{"formula": "ZrTi3O8", "sg": "P-4m2", "case": "at 12 GPa", "xc": "GFN1-xTB (tight binding)", "remark": "doubtful", "hole mass (harmonic mean over directions) [m_e]": 1.118}
{"formula": "TaVNb2O10", "sg": "Cm", "xc": "PBEsol", "hole mass (harmonic mean over directions) [m_e]": 2.884}